AlN, H interstitial complexed with Ti on the Al site, charge -1, spin 1/2, about Cs symmetry, nucleus: Al with 4 N at 1.83 to 1.91 Å, 3.17 Å from the atom with the most spin, mean of 2 alike by r2SCAN on HSE06 geometries (remark: the isotropic part lacks core polarization) -> ²⁷Al Fermi contact coupling A_iso 29.0 MHz, b(²⁷Al) = (A∥ − A_iso)/2 1.58 MHz